r2SCAN on r2SCAN+rVV10 geometries predicts that a surface Mo atom (bonded to H and 10 Mo, and to C of the adsorbate; level with the adsorbate-free surface's top heavy atom) beside reacted thiophene (rearranged) on clean Mo(110) (surface concentration Γ = 0.89 nm⁻²) (remark: other products may be lower) has a Bader charge of Mo (ground state) of 0.16 e and a Bader charge of Mo (with the core hole, counting its charge) of -0.28 e.